When a (110)-oriented surface of chalcopyrite-type zinc silicon phosphide (film thickness 7.6 Å) is calculated with LDA, the conduction band minimum below the vacuum level is 4.77 eV.
We ran PBE on the (001) surface of rock-salt ScN (Fm-3m) (9.0 Å film) and found that its conduction band minimum below the vacuum level is 3.44 eV.
When a (11-20)-oriented surface of CGeSi2 (R3m, No. 160) (film thickness 3.5 Å) is calculated with PW91, the conduction band minimum below the vacuum level is 4.07 eV.
When a (111) slab of calcium fluoride (~13 Å thick, outermost F replaced by Br) is calculated with PBEsol, the conduction band minimum below the vacuum level is 3.37 eV.
When a (11-20)-oriented surface of CdSeTeZn (R3m, No. 160) (film thickness 19.7 Å) is calculated with revPBE+D3, the conduction band minimum below the vacuum level is 4.00 eV.
We ran PBEsol on a (010)-oriented surface of C6HfSi3Ti2 (Cm, No. 8) (film thickness 14.5 Å) and found that its conduction band minimum below the vacuum level is 3.75 eV.
We ran revPBE+D3(BJ) on a (001)-oriented surface of tetragonal γ-lithium metaaluminate (film thickness 7.8 Å) and found that its conduction band minimum below the vacuum level is 2.30 eV.
We ran LDA on a (11-20)-oriented surface of Al2InSb3 (P3m1, No. 156) (film thickness 8.8 Å) and found that its conduction band minimum below the vacuum level is 4.28 eV.
When a (001) slab of silicon dioxide (~9 Å thick, outermost O replaced by S) is calculated with PBE, the conduction band minimum below the vacuum level is 4.22 eV.
When a (11-20)-oriented surface of Cd2HgS5Zn2 (R3m, No. 160) (film thickness 4.0 Å) is calculated with r²SCAN+rVV10, the conduction band minimum below the vacuum level is 3.75 eV.
When a (11-20)-oriented surface of AsGaInN (P3m1, No. 156) (film thickness 5.6 Å) is calculated with PBE, the conduction band minimum below the vacuum level is 4.56 eV.
We ran PBE on a (100)-oriented surface of Al3As2Sb (Imm2, No. 44) (film thickness 6.2 Å) and found that its conduction band minimum below the vacuum level is 4.91 eV.
We ran PBE on a two-dimensional crystal of hafnium diselenide and found that its conduction band minimum below the vacuum level is 4.94 eV.
When a sheet of Sb4Se3Te3 is calculated with SCAN (remark: doubtful), the conduction band minimum below the vacuum level is 4.41 eV.
We ran vdW-DF2 on a (11-20)-oriented surface of AsGa2Sb (P3m1, No. 156) (film thickness 8.4 Å) and found that its conduction band minimum below the vacuum level is 4.04 eV.
When a (11-20)-oriented surface of Al3GaO6 (R-3, No. 148) (film thickness 9.7 Å) is calculated with PBE0@PBE, the conduction band minimum below the vacuum level is 3.45 eV.
When a (110) film of GaN (about 8 Å thick, with Al for the outermost Ga) is calculated with HSE06@PBE, the conduction band minimum below the vacuum level is 3.59 eV.
When a (100)-oriented surface of Cd5S2Se2Te (I-4m2, No. 119) (film thickness 4.3 Å) is calculated with PBEsol, the conduction band minimum below the vacuum level is 3.83 eV.
When a two-dimensional crystal of chromium(III) oxychloride (Pmmn, No. 59) (2-layer) is calculated with vdW-DF-C09, the conduction band minimum below the vacuum level is 5.03 eV.
We ran r²SCAN+rVV10 on a sheet of Ti3SnS8 and found that its conduction band minimum below the vacuum level is 6.39 eV.
We ran PBEsol on a (100)-oriented surface of AlGa2NP2 (Imm2, No. 44) (film thickness 7.2 Å) and found that its conduction band minimum below the vacuum level is 4.65 eV.
We ran PBEsol on a two-dimensional crystal of S5SeZr3 and found that its conduction band minimum below the vacuum level is 5.32 eV.
We ran PBE+D3(BJ) on a two-dimensional crystal of beta-gallium(II) sulfide (4-layer) and found that its conduction band minimum below the vacuum level is 3.93 eV.
We ran r2SCAN on a (010)-oriented surface of AlGaN6Sc4 (C2/m, No. 12) (film thickness 9.2 Å) and found that its conduction band minimum below the vacuum level is 2.16 eV.
When a sheet of PtSe2 is calculated with r2SCAN, the conduction band minimum below the vacuum level is 4.33 eV.
When a (11-20)-oriented surface of CdMgSSe (P3m1, No. 156) (film thickness 8.3 Å) is calculated with HSE06@PBE, the conduction band minimum below the vacuum level is 3.64 eV.
We ran PBE on a (11-20)-oriented surface of GeSeSnTe (R3m, No. 160) (film thickness 6.4 Å) and found that its conduction band minimum below the vacuum level is 4.17 eV.
When a (010)-oriented surface of Al5As2P2Sb (Imm2, No. 44) (film thickness 6.0 Å) is calculated with HSE06, the conduction band minimum below the vacuum level is 4.88 eV.
When a sheet of Sn3Se2S4 (P-1) (1 layer) is calculated with LDA, the conduction band minimum below the vacuum level is 5.46 eV.
We ran r2SCAN on a (100)-oriented surface of silver(I) sulfide (P43212, No. 96) (film thickness 8.9 Å) and found that its conduction band minimum below the vacuum level is 4.46 eV. Experiment gives Ag2S (P21/c) an electron affinity of 3.66 eV.
We ran PBEsol on a (110)-oriented surface of zincblende indium(III) phosphide (F-43m, No. 216) (film thickness 16.9 Å) and found that its conduction band minimum below the vacuum level is 4.35 eV. Experiment gives the (110) surface of InP (F-43m) an electron affinity of 4.38 eV (single crystal, (110) face, photoelectric threshold minus gap).
When a two-dimensional crystal of C2GeSn is calculated with HSE06, the conduction band minimum below the vacuum level is 2.50 eV.